{"formula": "Mg4BeSe2Te3", "sg": "#44", "xc": "HSEsol", "calculated direct gap E_g,dir [eV]": 2.755, "Hill-averaged shear modulus G_H [GPa]": 17.46, "Hill-averaged Young's modulus [GPa]": 46.63, "isotropic Poisson ratio (VRH)": 0.336, "longitudinal sound speed in the polycrystalline material [km/s]": 4.266, "polycrystalline transverse sound velocity [km/s]": 2.122}
{"formula": "MgAuPtAl", "sg": "#216", "xc": "PBEsol", "ΔE_f [eV per atom]": -0.69}
{"formula": "NaInSnF6", "sg": "#149", "case": "-0.5% (0001) biaxial strain", "xc": "PBEsol", "remark": "without LO-TO splitting", "highest Γ-point phonon frequency [cm^-1]": 519}
{"formula": "AgGeP", "sg": "R3m", "xc": "PBEsol", "K_0 [GPa]": 65}
{"formula": "CsCl-type PdAl", "case": "+1.2% (001) biaxial strain", "xc": "PBEsol", "remark": "doubtful: the k-mesh, or the interpolation on it, may be too coarse", "E(ε) − E(0) [meV per atom]": 0.857, "mean in-plane stress σ_∥ (positive = tensile) [GPa]": 1.159}
{"formula": "SnGeSc2S5", "sg": "#160", "xc": "rVV10", "DOS near E_F (about ±0.2 eV) [states/eV per atom]": 0.190, "Hill-averaged shear modulus G_H [GPa]": 17.68, "Hill-averaged Young's modulus [GPa]": 44.59, "elastic constant C11 [GPa]": 89.63, "elastic constant C12 [GPa]": 29.54, "elastic constant C13 [GPa]": 19.07}
{"formula": "Cd3Sc3As3SeS2", "sg": "#8", "xc": "LDA", "ΔE_f [eV per atom]": -0.79}
{"formula": "LiSr2CuO4", "sg": "#123", "case": "using the LiSr2AgO4 cell parameters", "xc": "r²SCAN", "remark": "doubtful", "⟨ε_∞⟩": 4.538, "n_∞ (orientational average)": 2.130}
{"formula": "Ir4Ga3Zn", "sg": "#123", "xc": "LDA", "atomic volume [Å³ per atom]": 13.4}
{"formula": "ordered Ba2NBr0.5I0.5", "sg": "#166", "xc": "PET-MAD-S 1.6 (machine-learned potential)", "remark": "without LO-TO splitting", "highest Γ-point phonon frequency [cm^-1]": 370}
{"formula": "AuCu2SiS4", "sg": "I-42m", "xc": "PBEsol", "K_0 [GPa]": 93}
{"formula": "ordered MoS0.75Se0.75Te0.5", "sg": "#156", "xc": "r²SCAN+rVV10", "remark": "without LO-TO splitting", "highest Γ-point phonon frequency [cm^-1]": 381}
{"formula": "BaLaTe2", "sg": "R-3m", "xc": "MACE-MPA-0 (machine-learned potential)", "ΔE_f [eV per atom]": -1.69}
{"formula": "AuGa5Te8", "sg": "#111", "xc": "ωB97X", "calculated direct gap E_g,dir [eV]": 5.034}
{"formula": "GaAl2P2N", "sg": "Imm2", "xc": "PET-OMAD-S (machine-learned potential)", "Debye characteristic temperature from elastic data [K]": 517.1}
{"formula": "MgInBr2Cl", "sg": "P4/mmm", "case": "+1% uniaxial strain along [110]", "xc": "HSE06", "mean ε_trans [%]": -0.261}
{"formula": "HfNbW2N4", "sg": "#156", "xc": "PBEsol", "K_0 [GPa]": 342}
{"formula": "PtAg3", "sg": "#123", "xc": "PET-OMAD-S (machine-learned potential)", "atomic volume [Å³ per atom]": 16.1}
{"formula": "SrCaSn3O8", "sg": "#8", "xc": "r²SCAN", "⟨ε_∞⟩": 3.434, "n_∞ (orientational average)": 1.853}
{"formula": "Ti3Pt", "sg": "#223", "xc": "HSE06", "remark": "without LO-TO splitting", "highest Γ-point phonon frequency [cm^-1]": 307}
{"formula": "CaCdCu4O6", "sg": "#25", "xc": "PBEsol", "DOS near E_F (about ±0.4 eV) [states/eV per atom]": 0.287, "Hill-averaged shear modulus G_H [GPa]": 27.80, "Hill-averaged Young's modulus [GPa]": 74.58, "maximum zone-centre phonon frequency ω_max of the modelled cell [cm^-1]": 610.5, "ΔH_mix relative to CaCu2O3 (Pmmn) and CdCu2O3 (Pmmn) [meV per atom]": 1.643, "isotropic Poisson ratio (VRH)": 0.342}
{"formula": "thortveitite-type Cd2V2O7", "xc": "mBJ", "calculated E_gap [eV]": 3.46}
{"formula": "ordered Mg0.5Zn0.5SnAs2", "sg": "#82", "xc": "r²SCAN", "atomic volume [Å³ per atom]": 26.5}
{"formula": "Mg2Sc2Cu", "sg": "#139", "case": "under uniaxial strain of -0.5% in the [100] direction", "xc": "r²SCAN", "DOS near E_F (about ±0.2 eV) [states/eV per atom]": 0.645}